Formula; Symmetry; System; Method; Result; experimental value
SnSSe; P63mc; +1.5% biaxial strain in the (0001) plane; PBE+D3(BJ); "unit-cell edge length a 3.807 Å; c 11.77 Å; calculated density 5.164 g cm⁻³; mean nearest-neighbour distance 2.659 Å; d_min(S–first shell) 2.633 Å; maximum first-shell bond length around sulfur 2.633 Å"; -
LaAlO3; I4/mcm; -; DFT-PBEsol; "unit-cell edge length a 5.329 Å; c 7.593 Å; calculated density 6.588 g cm⁻³; mean nearest-neighbour distance 2.022 Å; closest interatomic contact involving aluminum 1.898 Å"; LaAlO3 (perovskite, R-3c): density = 6.532 g/cm³ (from unit-cell volume)
ordered W0.75Mo0.25O3; #123; -; DFT-PBEsol; "unit-cell edge length a 7.607 Å; c 3.804 Å; calculated density 6.332 g cm⁻³; mean nearest-neighbour distance 1.900 Å; d_min(O–first shell) 1.897 Å; maximum first-shell bond length around oxygen 1.907 Å"; -
TiSi (titanium monosilicide); #65; Cmmm starting structure; DFT-PBEsol; "unit-cell edge length a 3.615 Å; lattice parameter b 4.126 Å; c 3.785 Å; calculated density 4.468 g cm⁻³; mean nearest-neighbour distance 2.617 Å; closest interatomic contact involving titanium 2.617 Å"; TiSi (orthorhombic, Pnma): density = 4.34 g/cm³ (printed as specific gravity)
ordered GaP0.125As0.75Sb0.125; #25; (001) plane strained biaxially by -1%; DFT-PBEsol; "unit-cell edge length a 7.977 Å; lattice parameter b 7.980 Å; c 5.721 Å; calculated density 5.290 g cm⁻³; mean nearest-neighbour distance 2.428 Å; d_min(Ga–first shell) 2.365 Å"; -
Sn4GeSi7; #8; under uniaxial strain of -1% in the [010] direction; DFT (r2SCAN); "unit-cell edge length a 18.11 Å; lattice parameter b 4.067 Å; c 8.298 Å; calculated density 4.161 g cm⁻³; mean nearest-neighbour distance 2.459 Å; d_min(Si–first shell) 2.369 Å"; -
ordered Mg0.5Zn0.5S; #8; -; DFT (r2SCAN); "unit-cell edge length a 6.778 Å; lattice parameter b 11.74 Å; c 6.351 Å; calculated density 3.033 g cm⁻³; mean nearest-neighbour distance 2.363 Å; conventional unit-cell parameter β 90.00 degrees"; -
ordered Ni2Ge0.5Si0.5; #26; (100) plane strained biaxially by -1.6%; DFT-PBEsol; "unit-cell edge length a 3.800 Å; lattice parameter b 6.994 Å; c 4.904 Å; calculated density 8.548 g cm⁻³; mean nearest-neighbour distance 2.313 Å; d_min(Si–first shell) 2.261 Å"; -
GeSi2O6; C222; -; DFT (r2SCAN); "unit-cell edge length a 5.119 Å; lattice parameter b 9.025 Å; c 5.658 Å; calculated density 2.856 g cm⁻³; mean nearest-neighbour distance 1.623 Å"; -
PbCdSe2; #156; -; DFT-PBE; "unit-cell edge length a 4.422 Å; c 8.203 Å; calculated density 5.709 g cm⁻³; mean nearest-neighbour distance 2.756 Å"; -
NiAs-type nickel bismuthide; -; under uniaxial strain of -1% in the [0001] direction; DFT (r2SCAN); "unit-cell edge length a 4.138 Å; c 5.179 Å; calculated density 11.58 g cm⁻³; mean nearest-neighbour distance 2.653 Å; d_min(Ni–first shell) 2.590 Å; maximum first-shell bond length around nickel 2.717 Å"; unstrained NiBi (NiAs type, P63/mmc): a = 4.07, c = 5.34 Å (55 at% Ni)
Ba2TiSnO6; #225; pressurized to 6 GPa; DFT-PBEsol; "unit-cell edge length a 8.013 Å; calculated density 6.935 g cm⁻³; mean nearest-neighbour distance 2.141 Å"; -
HfZrTiN3; #156; (0001) plane strained biaxially by +1.5%; DFT-PBEsol; "unit-cell edge length a 3.183 Å; c 7.546 Å; calculated density 9.018 g cm⁻³; mean nearest-neighbour distance 2.204 Å; d_min(Zr–first shell) 2.251 Å; maximum first-shell bond length around zirconium 2.299 Å"; -
FeCo2Pd; #99; (110) plane strained biaxially by +1.2%; DFT-PBE; "unit-cell edge length a 2.632 Å; c 7.204 Å; calculated density 9.327 g cm⁻³; mean nearest-neighbour distance 2.496 Å; d_min(Fe–first shell) 2.521 Å; maximum first-shell bond length around iron 2.721 Å"; -
AuSbH4; Cmmm; at 4.5 GPa; PBE+D3(BJ); "unit-cell edge length a 6.160 Å; lattice parameter b 6.440 Å; c 3.249 Å; calculated density 8.317 g cm⁻³; mean nearest-neighbour distance 1.874 Å; mean distance d_avg of the 6 nearest atoms from the Sb site 2.121 Å"; -
ordered Sc0.5In0.5N; #12; (001) plane strained biaxially by -0.8%; DFT-PBE; "unit-cell edge length a 10.73 Å; lattice parameter b 3.244 Å; c 5.671 Å; calculated density 6.393 g cm⁻³; mean nearest-neighbour distance 2.267 Å; d_min(Sc–first shell) 2.237 Å"; -
TiMo2NiSi4; #6; under uniaxial strain of -1% in the [100] direction; DFT-PBE; "unit-cell edge length a 4.722 Å; lattice parameter b 4.326 Å; c 5.445 Å; calculated density 6.198 g cm⁻³; mean nearest-neighbour distance 2.418 Å; d_min(Ni–first shell) 2.312 Å"; -
stranskiite (CuZn2As2O8); -; -; DFT-PBEsol; "unit-cell edge length a 5.098 Å; lattice parameter b 5.315 Å; c 6.738 Å; calculated density 4.979 g cm⁻³; mean nearest-neighbour distance 1.766 Å; d_min(Cu–first shell) 1.902 Å"; density = 5.23 g/cm³ (stranskiite, printed as specific gravity)
AgInSn; #107; -; DFT-PBEsol; "unit-cell edge length a 3.255 Å; c 12.62 Å; calculated density 8.483 g cm⁻³; mean nearest-neighbour distance 2.995 Å"; -
ordered Sn0.5Ge0.5O2; #31; (010) plane strained biaxially by +2%; DFT-PBE; "unit-cell edge length a 3.156 Å; lattice parameter b 9.123 Å; c 4.727 Å; calculated density 6.231 g cm⁻³; mean nearest-neighbour distance 1.970 Å; d_min(Ge–first shell) 1.907 Å"; -
TiSi2O6; #21; pressurized to 3 GPa; DFT-PBEsol; "unit-cell edge length a 5.105 Å; lattice parameter b 9.310 Å; c 5.785 Å; calculated density 2.417 g cm⁻³; mean nearest-neighbour distance 1.632 Å; mean distance d_avg of the 4 nearest atoms from the Ti site 1.788 Å"; -
Si3GeN4SeO; #1; -; DFT (r2SCAN); "unit-cell edge length a 4.888 Å; lattice parameter b 5.531 Å; c 5.556 Å; calculated density 3.922 g cm⁻³; mean nearest-neighbour distance 1.765 Å; d_min(Se–first shell) 2.234 Å"; -
Ni3Au4; #8; spin-unpolarized; DFT-PBEsol; "unit-cell edge length a 9.318 Å; lattice parameter b 2.790 Å; c 7.632 Å; calculated density 16.14 g cm⁻³; mean nearest-neighbour distance 2.552 Å"; -
ordered ZrCoP0.5Sb0.5; #160; pressurized to 3 GPa; DFT-PBE; "unit-cell edge length a 4.143 Å; c 20.43 Å; calculated density 7.433 g cm⁻³; mean nearest-neighbour distance 2.450 Å; d_min(Sb–first shell) 2.576 Å; maximum first-shell bond length around antimony 2.611 Å"; -